First-principles data

La2CoTi3O10 (#119) | DFT-HSE06 | calculated minimum direct band gap: 3.22 eV
Rb2CeMnO4 (#10) | r2SCAN+U | bulk modulus K: 82 GPa